[vdW-DF-cx] tetragonal C1 N2 Ti2 V1 (space group I4mm), neutral nitrogen vacancy (next to 5 Ti and 1 V), simulation box of 30 atoms: mean density of states in a window of roughly ±0.4 eV centred on E_F = 0.463 states/eV per atom
[LDA] (10-10) hexagonal Hg2 U1 surface (space group P6/mmm), 4.4 Å thick film: surface energy = 1.22 J m-2
[SCAN+rVV10] tetragonal Fe2 Ge1 Pd1 Pt1 Si1 (space group P4mm): theoretical E_gap = 0.00 eV
[HSE] (110) cubic Al1 Co1 Rh2 surface (space group Fm-3m), 4.2 Å thick film (remark: doubtful: it includes the strain energy of another functional's geometry): surface energy = 2.10 J m-2
[SevenNet-0 (machine-learned potential)] CoSn2 (space group I4/mcm), Fe substituting for Co, 1 in 8: substitution energy E_sub = 0.22 eV
[GGA-PBEsol] Pd3In (space group Pm-3m), Fe substituting for Pd, 1 in 24: substitution energy E_sub = 0.52 eV
[MS-B86bl] (10-10) hexagonal Fe3 Hf2 Sn1 surface (space group P6₃/mmc), 13.1 Å thick film: net magnetic moment μ = 0.78 μB per atom
[PET-OMat-S (machine-learned potential)] (10-10) hexagonal Al3 Ge2 Mg3 Pd1 surface (space group P-62m), 17.5 Å thick film: surface energy = 0.80 J m-2
[HSE] orthorhombic N4 Sc3 Ti1 (space group Cmmm): mean density of states in a window of roughly ±0.4 eV centred on E_F = 0.155 states/eV per atom
[r²SCAN+D3(BJ)-ATM] orthorhombic Cu1 Mg1 O4 Pd1 (space group Imma), neutral magnesium-on-palladium antisite, 28-site supercell, all Δμ = 0 relative to the elemental phases: E_f = -4.19 eV
[HSE] (010) monoclinic ordered Cd₀.₄Hg₀.₄Zn₀.₂S surface (space group Cm), 4.1 Å thick film: theoretical E_gap = 2.71 eV
[GAM] L12 MnNi₃ (space group Pm-3m), zinc substitutional on manganese, substituted fraction x = 1/8: mean density of states in a window of roughly ±0.4 eV centred on E_F = 1.010 states/eV per atom, near-E_F spin polarization = -44.82 %, total spin magnetic moment of the cell = 38.06 μ_B, highest spin moment of any atom = 3.575 μ_B
[r²SCAN+rVV10] monoclinic MnC₆N₆H₈O₂ (space group C2/m): highest spin moment of any atom = 4.378 μ_B
[r²SCAN+SOC] hexagonal Ca2 Ni12 P7 (space group P-6), magnesium substitutional on calcium (15-fold site), substituted fraction x = 1/4: substitution energy E_sub = 1.41 eV
[GGA-PBEsol] V3WMn4 (space group Pmmm), Re substituting for Mn (next to 6 Mn, 6 V and 2 W), 1 in 16: mean density of states in a window of roughly ±0.4 eV centred on E_F = 0.782 states/eV per atom
[HSE] KIrS2 (space group P-3m1): theoretical E_gap = 2.39 eV
[GGA-PBEsol] MgY2Rh4P3 (space group C222), Zr substituting for Y, 1 in 6 (remark: doubtful: it relaxed to a cell whose proportions differ from the given one's by over 8%): substitution energy E_sub = 0.73 eV
[r²SCAN] Mn10FeNiCo8 (space group I4/mmm) (remark: doubtful): mean density of states in a window of roughly ±0.4 eV centred on E_F = 0.660 states/eV per atom, near-E_F spin polarization = 70.28 %, highest spin moment of any atom = 3.317 μ_B, alloy formation enthalpy from the P4/mmm parent compounds Mn₅FeCo₄ and Mn₅NiCo₄ = 3.879 meV atom⁻¹
[HSE] hexagonal Mg1 Mo1 N2 (space group P6₃/mmc): theoretical E_gap = 1.26 eV
[r²SCAN+rVV10] ferberite (iron tungstate) (space group P2/c), (001) surface plane, 4.9 Å thick film: electron affinity χ = 4.63 eV
[r²SCAN] HfNi4P2 (space group P42/mnm): formation energy per atom = -0.80 eV atom⁻¹
[HSE] cubic Ga1 Rh1 Ti1 V1 (space group F-43m): net magnetic moment μ = 0.75 μB per atom
[LDA] K2NaIrH6 (space group Fm-3m), (110) surface, 8.5 Å film (remark: doubtful: it includes the strain energy of another functional's geometry): surface energy = 0.53 J m-2
[r²SCAN+D3(BJ)-ATM] ZrPtSSe3 (space group Pm), sheet, 3 layers (remark: doubtful): electron affinity χ = 4.84 eV